Calculated properties

PET-MAD-S 1.6 (machine-learned potential) predicts that the (001) surface of In (Im-3m) (5.6 Å film) has a surface energy of 0.47 J/m2. When In (I4/mmm) is measured, the mean surface energy is 0.63 J/m² (generally measured just below melting point).
SCAN predicts that yttrium indium phosphide (Y3InP4) (Pm-3m) has a density of states within about 0.4 eV of the Fermi level of 0.181 states/eV per atom.
r2SCAN meta-GGA gives the Th-Co-Au compound ThCoAu (P63/mmc) a calculated band gap of 0.00 eV.
DFT-LDA predicts that GeO3Ti (R-3) (remark: doubtful: it includes the strain energy of another functional's geometry) has a formation energy of -2.55 eV/atom.
DFT (PBEsol) gives a neutral N interstitial in GeIrPtSi (Pmc21) (calculated in a cell of 32 atoms) a density of states within about 0.4 eV of the Fermi level of 0.204 states/eV per atom.
r2SCAN meta-GGA predicts that Cr substituting for Mo in W3Mo2 (I4/mmm) (1 in 10) has a density of states within about 0.4 eV of the Fermi level of 0.495 states/eV per atom.
rev-vdW-DF2 gives ordered AlP0.2As0.8 (R3m) a hole mass (harmonic mean over directions) of 0.258 m_e.
DFT-LDA predicts that the (11-20) surface of Ga2PAs (R3m) (5.8 Å film) has an electron affinity of 5.20 eV.
PET-OMat-S (machine-learned potential) gives the (11-20) face of barium lead hydride (BaPbH6) (R-3m) (10.9 Å thick) a surface energy of 0.16 J/m2.
DFT (PBE) predicts that HfO8Si2Sn (P-1) has a volume of 10.2 Å³/atom.
DFT (PBEsol) predicts that ordered Hf0.5Zr0.5(11-20) surface (P-6m2) (6.3 Å thick) has a work function of 3.20 eV.
r2SCAN meta-GGA gives ordered Na0.5Li0.5Cl(11-20) surface (R-3m) (7.5 Å thick) an ionization potential of 6.88 eV.
r2SCAN meta-GGA predicts that the (11-20) surface of TlIn (R-3m) (10.4 Å film) has a density of states within about 0.2 eV of the Fermi level of 0.601 states/eV per atom.
SCAN gives yttrium platinum tin germanide (Y2Pt2SnGe) (P-4m2) a density of states within about 0.4 eV of the Fermi level of 0.859 states/eV per atom and an energy of mixing from YPtSn and YPtGe in the F-43m structure of 13.84 meV/atom.
DFT (PBEsol) predicts that L10 CuNi(110) surface (7.0 Å thick) has a work function of 4.94 eV.
DFT (PBE) predicts that fcc Ni(111) surface (10.2 Å thick) has a surface energy of 1.91 J/m2. In the lab, Ni (Fm-3m) shows a mean surface energy of 1.9 J/m² (at high temperature, weighted wire creep).